First-principles data

Crystal, Case, Functional, Remark, "Al 2p3/2 core-level binding energy (CLBE, from the surface's pre-adsorption vacuum level, aligned to one measured peak) [eV]"
(10-10) surface of AlN with one NH2 group bound to each outermost aluminum atom and one hydrogen atom to each outermost nitrogen atom, "Al atom (bonded to 3 Cl, and to 2 N of the surface) of intact adsorbed AlCl3, 1.08 nm⁻² coverage", r²SCAN ΔSCF on r²SCAN+rVV10 geometries, "its lab check passed, but had no case like this; its calibration, in a metal, may not carry over", 78.44
bare non-crystalline Al2O3, "surface Al atom (bonded to 3 O, and to F of the adsorbate; 0.2 Å below the adsorbate-free surface's top heavy atom) beside intact adsorbed WF6, 0.90 nm⁻² coverage", PBEsol ΔSCF on r²SCAN+rVV10 geometries, "its lab check passed, but had no case like this; one small patch, and a learned potential made the glass; partly dissociated, with a bond stretched by over 18%; its calibration, in a metal, may not carry over; at best metastable, as a reacted form is lower", 80.22